Simulation summary

Compound; Symmetry; Case; Functional; Remark; WF [eV]
MgPt5Al2; I4/mmm; (100) surface, 6.0 Å film; GGA-PBEsol; -; 4.85
rhombohedral Mn2AuN; R-3m; (11-20) surface, 4.3 Å thick layer; PBEsol+SOC; doubtful; 4.42
tetragonal CaMgCu; P4/nmm; (1 0 0) surface, 12.7 Å thick layer; HSE06; -; 3.22
monoclinic SrCuMnTe3; P21/m; (0 0 1) surface, 9.0 Å thick layer; r2SCAN+rVV10; -; 5.23
rhombohedral MgNi2In4; R-3m; (10-11) surface, 11.1 Å thick layer; r²SCAN; -; 3.95
trigonal PtSbSe; P3m1; (11-20) surface, 11.7 Å thick layer; HSE06; -; 5.10
DyHg; Pm-3m; (110) surface, 5.2 Å film; MS0; -; 3.15
rhombohedral PtAl4Si; R-3m; (10-10) surface, 6.1 Å thick layer; GGA-PBEsol; -; 4.36